formula & theory & remark & result \\
\hline
stack of two TaReTe4 monolayers & r2SCAN+rVV10 & - & normal stiffness Kn 44.5 GPa/nm; in-plane interlayer spring constant per unit area (k∥) 17.5 GPa/nm; van der Waals gap (nucleus to nucleus) 2.91 Å \\
stack of two TaCo2Te2 monolayers & r2SCAN+rVV10 & - & normal stiffness Kn 54.5 GPa/nm; in-plane interlayer spring constant per unit area (k∥) 13.7 GPa/nm; van der Waals gap (nucleus to nucleus) 3.54 Å \\
bilayer (IO)2SO4 & r2SCAN+rVV10 & this method failed a lab check: normal stiffness & normal stiffness Kn 86.4 GPa/nm \\
stack of two TaNiTe5 monolayers & r2SCAN+rVV10 & - & normal stiffness Kn 58.1 GPa/nm; in-plane interlayer spring constant per unit area (k∥) 11.7 GPa/nm; van der Waals gap (nucleus to nucleus) 2.26 Å \\
stack of two TiNI monolayers & r2SCAN+rVV10 & this method failed a lab check: normal stiffness & normal stiffness Kn 42.6 GPa/nm \\
bilayer LaHBr2 & r2SCAN+rVV10 & this method failed a lab check: normal stiffness & normal stiffness Kn 37.8 GPa/nm \\
bilayer Li2TeO3 & r2SCAN+rVV10 & this method failed a lab check: normal stiffness & normal stiffness Kn 48.5 GPa/nm \\
stack of two PtO2 monolayers & r2SCAN+rVV10 & this method failed a lab check: normal stiffness & normal stiffness Kn 136 GPa/nm \\
stack of two GeSe monolayers & r2SCAN+rVV10 & this method failed a lab check: normal stiffness & normal stiffness Kn 84.4 GPa/nm \\
stack of two TaS2 monolayers & r2SCAN+rVV10 & - & normal stiffness Kn 70.5 GPa/nm; in-plane interlayer spring constant per unit area (k∥) 22.9 GPa/nm; van der Waals gap (nucleus to nucleus) 2.99 Å \\
stack of two AgC2N2H2S2Cl monolayers & r2SCAN+rVV10 & this method failed a lab check: normal stiffness & normal stiffness Kn 43.7 GPa/nm \\
stack of two ThTe2I2 monolayers & r2SCAN+rVV10 & - & normal stiffness Kn 32.4 GPa/nm; in-plane interlayer spring constant per unit area (k∥) 9.77 GPa/nm; van der Waals gap (nucleus to nucleus) 2.32 Å \\